DFT results

Formula; Symmetry; System; Functional; Remark; Result
zinc-blende gallium antimonide; -; migration of the Si interstitial, 2+ charge state; RPA+ on r²SCAN's orbitals; -; migration energy barrier for 3D percolation 1.37 eV
ordered zinc-blende GaInAs2; -; vacancy-mediated Se diffusion on the As sublattice, 2+ charge state; RPA+ on HSE06's orbitals; "The guest and the vacancy have formal charges of one sign, so they may repel, and be kept together only by the definition; The program warned of gap_may_close; this method missed its lab check"; migration energy barrier Em within the (0 0 1) plane 2.49 eV
AlN; -; Ag migration by the interstitial mechanism, wurtzite, charge +1; RPA+ on HSE06's orbitals; this method missed its lab check; migration energy barrier Em within the (0 0 1) plane 1.02 eV
MgO; Fm-3m; Al migration by the interstitial mechanism, rock-salt, charge +3; HSE06; -; migration energy (Em) for three-dimensional transport 1.22 eV
bixbyite yttrium oxide; -; vacancy-mediated Zr diffusion on the Y sublattice, 2- charge state; HSE06; -; "migration energy (Em) for three-dimensional transport 3.32 eV; energy of the highest saddle point for an impurity jump 3.32 eV"
wurtzite gallium nitride; -; migration of the Cl interstitial, 1+ charge state; r2SCAN; -; migration energy (Em) for three-dimensional transport 1.03 eV
zinc-blende ZnTe; -; migration of the Ru interstitial, neutral charge state, unpaired electrons: 2; HSE06; The search reached its limit of time before it had tried every likely hop, so a lower path is likelier than usual; migration energy (Em) for three-dimensional transport 0.79 eV
rock-salt lead telluride; -; migration of the Te vacancy, ion charge: -2, path: the easiest; r²SCAN+rVV10 on a learned potential's paths; -; migration barrier 1.62 eV